Simulation summary

crystal & symmetry & functional & remark & energy of mixing from Hf2Zr3N5 and Ti2Zr3N5 in the Immm structure [meV/atom] \\
\hline
HfTiZr₃N₅ & Imm2 & r²SCAN & doubtful: it includes the strain energy of another functional's geometry & 0.909 \\